Calculated properties

r²SCAN gives AgIrBa4 (No. 15) a N(EF) with SOC of 0.40 per eV per atom.
r²SCAN gives Ga4Ir5Mn (No. 123) a N(EF) with SOC of 0.17 per eV per atom.
r²SCAN gives Ga2Pt2MgCa (No. 164) a N(EF) with SOC of 0.41 per eV per atom.
r²SCAN predicts that SnCo2Ti2 (No. 65) has a N(EF) with SOC of 0.59 per eV per atom.